{"compound": "trigonal In6PAs5", "space_group": "#156", "system": "neutral P_As center (site 2 of 5), pure-element reservoirs, 36-atom supercell", "method": "DFT-PBEsol", "remark": "doubtful: it includes the strain energy of another functional's geometry", "formation energy [eV]": 0.01}
{"compound": "orthorhombic PdPtFe2(110)", "space_group": "#47", "system": "4.3 Å thin film", "method": "DFT-PBEsol", "average nearest-neighbor distance [angstrom]": 2.505, "distance between the top and bottom atomic planes of the slab [angstrom]": 2.282, "shortest interatomic distance [angstrom]": 2.460}
{"compound": "monoclinic Sn2Ni3Cu2(001)", "space_group": "#12", "system": "14.5 Å thin film", "method": "DFT (LDA)", "remark": "doubtful: it includes the strain energy of another functional's geometry", "surface energy γ [J m-2]": 1.61}
{"compound": "GaAlN2", "space_group": "P3m1", "system": "Mn substituting for Al (site 2 of 2), under +2% of biaxial strain in the (0001) plane, 12.5% Mn", "method": "PBE0", "remark": "doubtful", "theoretical maximum gap around the Fermi energy [eV]": 2.147}
{"compound": "Li5TlIn", "space_group": "R3m", "system": "Sn substituting for Tl, 1 in 4", "method": "DFT (LDA)", "lattice parameter along the a axis [angstrom]": 4.556, "lattice constant c [angstrom]": 19.76, "mean dopant–neighbour distance over the 14 closest atoms [angstrom]": 2.970, "lattice volume change on a per-atom basis [%]": -0.237}
{"compound": "Ta2NbAl9", "space_group": "Fmmm", "system": "V substituting for Ta, 1 in 6", "method": "PET-OMAD-S (machine-learned potential)", "ΔE_sub [eV]": 0.22}
{"compound": "orthorhombic stannic oxide", "space_group": "#65", "system": "(110) biaxial strain, ε_∥ = -2.4%", "method": "DFT (LDA)", "theoretical maximum gap around the Fermi energy [eV]": 0.984, "theoretical energy separation between the highest filled and lowest empty states [eV]": 0.984, "lab value": "unstrained SnO2 (phase not stated): band gap = 3.6 eV (macroscopic bulk)"}
{"compound": "FeSi-type cobalt monogermanide(001)", "system": "9.1 Å thin film", "method": "SCAN", "remark": "doubtful: it includes the strain energy of another functional's geometry", "surface energy γ [J m-2]": 1.52}
{"compound": "orthorhombic SiGe", "space_group": "#51", "system": "Bi_Ge center (next to 2 Ge and 2 Si), 1-in-16 replacement", "method": "DFT-PBEsol", "remark": "doubtful: it includes the strain energy of another functional's geometry", "ΔE_sub [eV]": 1.39}
{"compound": "B1 strontium monotelluride(110)", "system": "9.5 Å thin film", "method": "PW91", "remark": "doubtful: it includes the strain energy of another functional's geometry", "surface energy γ [J m-2]": 0.56}
{"compound": "ScInAl2N4", "space_group": "P2/m", "system": "neutral N vacancy (next to 3 Al, 1 In and 2 Sc), 32-atom cell, from the pure elements", "method": "DFT-PBEsol", "formation energy [eV]": 3.46}
{"compound": "germanium monotelluride", "system": "(11-20)-oriented film, thickness ~8 Å, Cd replacing the outermost Ge atoms", "method": "r2SCAN+rVV10", "electron affinity [eV]": 4.33}
{"compound": "trigonal Sn2CuAu(10-10)", "space_group": "#164", "system": "11.0 Å thin film", "method": "DFT-PBEsol", "WF [eV]": 4.41}
{"compound": "orthorhombic W2NbTaS8", "space_group": "#44", "system": "neutral V_W center, pure-element reservoirs, 24-atom supercell", "method": "vdW-DF-C09", "remark": "doubtful: it includes the strain energy of another functional's geometry", "formation energy [eV]": 5.93}
{"compound": "MgZn2-type Re2Zr", "method": "DFT-PBE", "lattice parameter along the a axis [angstrom]": 5.295, "lattice constant c [angstrom]": 8.673, "mass per unit volume [g/cm³]": 14.62, "average nearest-neighbor distance [angstrom]": 2.760, "shortest interatomic distance [angstrom]": 2.573, "lab value": "a = 5.281, c = 8.652 Å (C14)"}
{"compound": "tetragonal Al3Sb2P(100)", "space_group": "#119", "system": "8.5 Å thin film", "method": "PET-OMAD-S (machine-learned potential)", "surface energy γ [J m-2]": 0.65}
{"compound": "InGa4N5", "space_group": "I-4", "method": "DFT (LDA)", "theoretical maximum gap around the Fermi energy [eV]": 1.133, "theoretical energy separation between the highest filled and lowest empty states [eV]": 1.133, "lab value": "In0.20Ga0.80N (alloy, P63mc): band gap = 2.4 eV (film, 298 K, n-type, corrected for Fermi energy using interpolated electron mass, resonant Raman scattering)"}
{"compound": "rhombohedral ZnMgO2", "space_group": "#160", "method": "PET-OMat-S+D3(BJ) (machine-learned potential)", "V/N [Å^3/atom]": 12.0}
{"compound": "HgZnSSe", "space_group": "R3m", "method": "DFT-PBEsol", "lattice parameter along the a axis [angstrom]": 4.047, "lattice constant c [angstrom]": 80.41}
{"compound": "eta-AuSn4", "space_group": "Ccce", "system": "(001) surface, 13.0 Å film", "method": "DFT-r2SCAN", "remark": "doubtful", "mean density of states in a window of roughly ±0.2 eV centred on E_F [states/eV per atom]": 0.408}
{"compound": "AuBr", "space_group": "P42/ncm", "system": "sheet, 3 layers", "method": "PBE+D3(BJ)", "remark": "doubtful", "directionally averaged hole effective mass (harmonic mean) [m_0]": 0.503}
{"compound": "tetragonal Bi2OS2", "space_group": "#129", "system": "two-dimensional crystal, layer number N = 1", "method": "PBE+D3(BJ)", "average nearest-neighbor distance [angstrom]": 2.501, "vertical distance between the top and bottom atoms [angstrom]": 11.04, "lattice parameter along the a axis [angstrom]": 3.937}
{"compound": "orthorhombic AlPd2", "space_group": "#62", "method": "EAM (force field)", "remark": "doubtful: it relaxed to a cell whose proportions differ from the given one's by over 8%", "V/N [Å^3/atom]": 15.3}
{"compound": "CuAu-ordered GaAlAs2", "method": "GFN1-xTB (tight binding)", "V/N [Å^3/atom]": 22.8}
{"compound": "trigonal Cd2EuAs2", "space_group": "#164", "method": "DFT-PBEsol", "maximum local spin moment [μB]": 6.777}
{"compound": "trigonal In4B4N4AsP3", "space_group": "#156", "method": "DFT-PBEsol", "enthalpy of formation [eV/atom]": -0.17}
{"compound": "monoclinic Sn2Si3CGe4", "space_group": "#8", "method": "PET-OMat-S (machine-learned potential)", "V/N [Å^3/atom]": 21.7}
{"compound": "orthorhombic lead monoxide", "space_group": "#31", "system": "two-dimensional crystal, layer number N = 1", "method": "PBE+D3(BJ)", "electron effective mass m* [m_0]": 0.33}
{"compound": "orthorhombic Ti3WSi4", "space_group": "#25", "system": "neutral Si_W center, pure-element reservoirs, 32-atom supercell", "method": "DFT-PBE", "formation energy [eV]": 0.67}
{"compound": "tetragonal SnCuO2", "space_group": "#99", "system": "two-dimensional crystal, layer number N = 1", "method": "DFT (LDA)", "enthalpy of formation [eV/atom]": -0.87}
{"compound": "hexagonal BiIn2", "space_group": "#187", "method": "DFT-PBEsol", "enthalpy of formation [eV/atom]": 0.02}
{"compound": "orthorhombic Zn4S3Te", "space_group": "#38", "method": "PET-MAD-S 1.6 (machine-learned potential)", "enthalpy of formation [eV/atom]": -0.85}